formula  space group  system  method  remark  result
rutile magnesium difluoride  P42/mnm, No. 136  +1% (110) biaxial strain  DFT (LDA)  -  elastic strain energy 1.933 meV atom⁻¹; half-trace of the in-plane stress tensor (compression negative) 2.597 GPa
Ag6AlSn3  Cm, No. 8  -  PET-OMAD-S (machine-learned potential)  -  lowest zone-center optical phonon frequency (negative if imaginary) 43.59 cm-1
Sc6Zr3SO2  C2/m, No. 12  -  DFT-r2SCAN  -  minimum distance from O to its nearest neighbors 2.174 Å; maximum first-shell bond length around oxygen 2.486 Å
B2PAs  R3m, No. 160  (10-10) in-plane biaxial strain of +2.4%, no out-of-plane cell relaxation  WC  -  CBM effective mass 0.30 m_0
GaAl5P4As2  Cm, No. 8  -2% (001) biaxial strain  PET-OMAD-S+D3(BJ) (machine-learned potential)  -  cell volume per atom 20.2 Å³ per atom
ScWN3  R3c, No. 161  -  PET-OMat-S (machine-learned potential)  -  lowest zone-center optical phonon frequency (negative if imaginary) 166.1 cm-1
LiLaNiSi  F-43m, No. 216  -  MACE-MPA-0 (machine-learned potential)  doubtful: the cell is unstable against strain in DFT  Hill shear modulus 22.13 GPa; modulus of elasticity (Hill average) 61.28 GPa; elastic modulus C11 152.3 GPa; elastic modulus C12 56.40 GPa; elastic modulus C44 12.41 GPa; ν (Hill average) 0.384
PtPdNi3  Imm2, No. 44  -  mBEEF  -  DOS within ~0.2 eV of EF 0.703 states/eV per atom; near-EF spin polarization -52.44 %; largest atomic spin magnetic moment 0.944 Bohr magnetons
Ti4Co3IrP4  P-43m  -  PET-OMat-S (machine-learned potential)  -  bulk elastic modulus 181 GPa
cubic barium lead oxide  Pm-3m, No. 221  -  DFT-HSE06  -  DOS within ~0.2 eV of EF 0.084 states/eV per atom
Ba6Mo2N6O  R-3, No. 148  -  PET-OMat-S (machine-learned potential)  without LO-TO splitting  highest optical phonon frequency at Γ 799 cm-1
TaTi2SiC4  P3m1, No. 156  -1.5% (10-10) biaxial strain  DFT-r2SCAN  -  calculated bandgap 0.00 eV
Fe8MnNi  P3m1, No. 156  -  PET-OMat-S (machine-learned potential)  -  lowest zone-center optical phonon frequency (negative if imaginary) 56.12 cm-1
VTeS  P2/m  no spin  DFT-r2SCAN  -  DOS within ~0.4 eV of EF 0.625 states/eV per atom
Zn3Sb2 (trizinc diantimonide)  C2/m, No. 12  +2.4% (010) biaxial strain  DFT-PBEsol  -  elastic strain energy 7.400 meV atom⁻¹; half-trace of the in-plane stress tensor (compression negative) 2.076 GPa
SbInF6  R-3  -1.5% biaxial strain in the (0001) plane  DFT-PBEsol  doubtful  CBM effective mass 0.66 m_0